We ran DFT (PBEsol) on As1 Ru1 Te1 (P21/c) and found that its heat of formation is -0.44 eV atom⁻¹. When Zr3FeO (Pm-3m) (on the lattice of Zr3TiO) is calculated with AM05+SOC, the calculated electronic band gap is 0.00 eV. We ran DFT (PBEsol) on Be1 S3 Te1 Zn3 (P3m1) and found that its elastic Debye temperature θD is 327.9 K. When Fe1 Pb1 Rh2 (I4/mmm) is calculated with DFT (r2SCAN), the mean density of states in a window of roughly ±0.4 eV centred on EF is 0.468 states/eV per atom, the near-EF spin polarization is -38.79 %, the maximum phonon frequency at Γ (simulation cell) is 210.4 cm-1 and the maximum spin magnetic moment on a single atom is 3.406 μB.